Calculated properties

At the r2SCAN meta-GGA level, the (101̄1) face of Sr₄In₂Ga in R3̄m, rhombohedral (14.3 Å film) shows a mean distance to the nearest neighbour of 3.361 Å, a distance between the film's outermost nuclei of 12.92 Å and a shortest distance between two atoms of 3.236 Å.